crystal  space group  functional  density of states N(E) averaged over approximately E_F ± 0.4 eV [states/eV per atom]
MgSn2O3  Cmme, no. 67  PBE+D3(BJ)  0.054